- Ti3Ir2Si3 (Cmcm), neutral Ti-on-Si antisite (next to 2 Ir and 7 Ti), 48-atom cell: DFT (PBEsol) density of states within about 0.4 eV of the Fermi level 0.661 states/eV per atom
- Sc3GaO (Pmmm): DFT (PBEsol) density of states within about 0.4 eV of the Fermi level 0.567 states/eV per atom, shear modulus (Hill average) 42.99 GPa, Young's modulus (Hill average) 112.7 GPa, Poisson's ratio (Hill average) 0.311, longitudinal speed of sound in a polycrystal 5.913 km/s, transverse speed of sound in a polycrystal 3.097 km/s